## solid Eu(diglyme)(hfac)3, molecular crystal, space group P21/c, 4 formula units per primitive cell, an ordered model of a disordered crystal
PBE0-D4//rev-vdW-DF2 results
remark: the same calculation in rev-vdW-DF2 missed its lab check on differences between like compounds
electronic energy change on sublimation (no vibrational terms): 123.2 kJ mol⁻¹
enthalpy of sublimation at 298 K, estimated as the static sublimation energy minus 2RT: 118.3 kJ mol⁻¹
D4 vdW part of the vibrationless sublimation energy: 139.5 kJ mol⁻¹

## solid Re(C10H8N)(CO)3 (C10H8N has SMILES C1=C[N-]C(=C2C=CC=C2)C=C1), molecular crystal, space group P21/c, 4 formula units per primitive cell
r²SCAN-D4//rev-vdW-DF2 results
remark: the same calculation in rev-vdW-DF2 missed its lab check on differences between like compounds
electronic energy change on sublimation (no vibrational terms): 118.0 kJ mol⁻¹
subl. enthalpy (298 K): 112.3 kJ mol⁻¹
D4 vdW part of the vibrationless sublimation energy: 65.3 kJ mol⁻¹

## solid C8H18Cl2N2Sb2 (SMILES CC(C)(C)[N]1[Sb]2([Cl])=[Sb]1([Cl])[N]2C(C)(C)C), molecular crystal, space group P21/c, 12 formula units per primitive cell
rev-vdW-DF2 results
remark: this method missed its lab check on differences between like compounds; the crystal's bond lengths may be wrong, to judge by measurements; the molecule's bonding changes as it leaves the crystal; the crystal's structure is less sure, from a coarse mesh; this functional's sublimation energies depend on the pseudopotentials
electronic energy change on sublimation (no vibrational terms): 118.0 kJ mol⁻¹
enthalpy of sublimation at 298 K, estimated as the static sublimation energy minus 2RT: 113.0 kJ mol⁻¹
cohesive energy of the crystal relative to unrelaxed molecules: 160.1 kJ mol⁻¹
conformational energy change from the in-crystal to the relaxed gas-phase geometry: -42.2 kJ mol⁻¹

## sublimation Fe2(StBu)2(NO)4(s) → Fe2(StBu)2(NO)4(g), molecular crystal, space group C2/m, 1 formula unit per primitive cell
PBE0-D4//rev-vdW-DF2 results
remark: the same calculation in rev-vdW-DF2 missed its lab check on differences between like compounds
electronic energy change on sublimation (no vibrational terms): 109.8 kJ mol⁻¹
subl. enthalpy (298 K): 104.2 kJ mol⁻¹
D4 vdW part of the vibrationless sublimation energy: 125.4 kJ mol⁻¹